Computed values

Compound	Symmetry	System	Theory	Remark	Result
monoclinic In3Sc2Y3N8	C2/m, #12	neutral indium-site vacancy (site 1 of 2), periodic cell with 32 atoms	HSE06	-	calculated maximum gap around the Fermi energy 1.672 eV; calculated HOMO-LUMO gap 0.000 eV; total spin magnetic moment of the cell 3 Bohr magnetons; maximum local spin moment 0.562 Bohr magnetons
In3Te4	R-3m	Cd substituting for In (site 1 of 2), 1 in 12	TM	doubtful	density of states within about 0.4 eV of the Fermi energy 0.233 states/eV per atom
Ni2Sn3	-	(0001) film, about 11 Å thick	r2SCAN	-	density of states within about 0.2 eV of the Fermi energy 0.594 states/eV per atom
tetragonal Pt5Ru	P4/mmm, #123	(1 0 1) slab, 8.0 Å thin film	rev-vdW-DF2	doubtful: it includes the strain energy of another functional's geometry	specific surface energy 2.37 J/m2
trigonal Ni2Pt2CoSi4	P3m1, #156	(11-20) slab, 7.8 Å thin film	BEEF-vdW	doubtful: it includes the strain energy of another functional's geometry	specific surface energy 1.42 J/m2
monoclinic In2Ag2Au3	C2/m, #12	(0 0 1) slab, 12.9 Å thin film	LDA	-	density of states within about 0.2 eV of the Fermi energy 0.308 states/eV per atom
orthorhombic Zr6Se3S	Amm2, #38	-	r2SCAN	-	calculated energy band gap 0.00 eV
rhombohedral Cd3Mg2S5	R-3m, #166	indium on the cadmium site (site 2 of 2), on 1 of 9 sublattice sites	HSE06	-	calculated maximum gap around the Fermi energy 1.592 eV; calculated HOMO-LUMO gap 0.000 eV
orthorhombic AgKRbP	Amm2, #38	neutral silver-on-rubidium antisite, vs. pure elements, 32 atoms/cell	optPBE-vdW	doubtful: it includes the strain energy of another functional's geometry	E_f 1.25 eV
PdAuSnBi	P3m1	neutral Pd-on-Au antisite, 36-atom cell	HSE06	-	density of states within about 0.4 eV of the Fermi energy 0.375 states/eV per atom
monoclinic Zr2Hf5N2	C2/m, #12	-	PBEsol	without LO-TO splitting	top zone-centre optical mode 544 cm⁻¹
Rh5Pt2	I4/mmm	(001) surface, 13.4 Å film	PBEsol	-	density of states within about 0.2 eV of the Fermi energy 1.339 states/eV per atom
trigonal SrCsSbBr6	P312, #149	neutral antimony-on-bromine antisite, periodic cell with 27 atoms	r2SCAN	-	largest displacement of a host atom 1.081 angstrom
HfTiNiSi2	I-4m2	(100) surface, 7.6 Å film	GAM	-	work function 3.92 eV
trigonal Y2CF2	P-3m1, #164	(11-20) slab, 10.9 Å thin film	r2SCAN	-	specific surface energy 1.59 J/m2
orthorhombic Hg3Cd2S3Se2	Imm2, #44	neutral selenium-site vacancy (site 1 of 2), vs. pure elements, 30 atoms/cell	PBEsol	-	E_f 1.89 eV
orthorhombic AlInBP3	Imm2, #44	-	LDA	-	mh* (harmonic average over directions) 0.230 mₑ
VNi2Al	Fm-3m	-	r2SCAN	-	E_f -0.40 eV per atom
HfSeH2	R-3m	sheet, 2 layers	r²SCAN+D3(BJ)	-	electron effective mass m* 0.72 mₑ
rhombohedral Hg3CdS2Te2	R3m, #160	-	HSE06	-	calculated energy band gap 0.00 eV
orthorhombic Ru3Co2Ir4	Immm, #71	-	PET-OMat-S (machine-learned potential)	-	polycrystalline shear wave velocity 3.395 km s⁻¹; θD from elastic constants 470.4 K
orthorhombic PtRhWV	Pmmm, #47	iron on the tungsten site, on 1 of 8 sublattice sites	r2SCAN	doubtful	density of states within about 0.4 eV of the Fermi energy 0.614 states/eV per atom; spin polarisation near the Fermi level -4.51 %; total spin magnetic moment of the cell 0.977 Bohr magnetons; maximum local spin moment 3.152 Bohr magnetons
Sn5Te6	C2/m	Sb substituting for Sn (site 1 of 3), 1 in 15	rev-vdW-DF2	-	energy of substitution 0.25 eV
orthorhombic Sc4O	Cmce, #64	(1 1 0) slab, 11.2 Å thin film	r2SCAN	doubtful: it includes the strain energy of another functional's geometry	specific surface energy 1.57 J/m2
tetragonal Pt2TaMg	P4/mmm, #123	(1 1 0) slab, 8.1 Å thin film	r2SCAN	-	specific surface energy 2.07 J/m2
Hf2IrPd	Cmcm	-	r²SCAN+SOC	doubtful: it includes the strain energy of another functional's geometry	E_f -0.88 eV per atom
trigonal Y2SSeH2	P-3m1, #164	(11-20) slab, 5.6 Å thin film	WC	doubtful: it includes the strain energy of another functional's geometry	specific surface energy 1.23 J/m2
orthorhombic Si5C7	Pmm2, #25	bismuth on the silicon site (site 4 of 5), on 1 of 20 sublattice sites	r²SCAN+SOC	doubtful: it includes the strain energy of another functional's geometry	energy of substitution 7.36 eV
rhombohedral GaCrB2O6	R-3, #148	neutral gallium-site vacancy, periodic cell with 40 atoms	mBEEF	-	total spin magnetic moment of the cell 8.999 Bohr magnetons; maximum local spin moment 2.914 Bohr magnetons
V3Cr	P4/mmm	-	optPBE-vdW	-	volume per atom 12.9 Å^3/atom
orthorhombic AlPt2Hf2Sb	Fdd2, #43	neutral hafnium-on-platinum antisite, vs. pure elements, 24 atoms/cell	PBEsol	-	E_f 6.58 eV
monoclinic SnGeSTe	Pm, #6	nanosheet, 1 layer thick	rVV10	-	E_f -0.22 eV per atom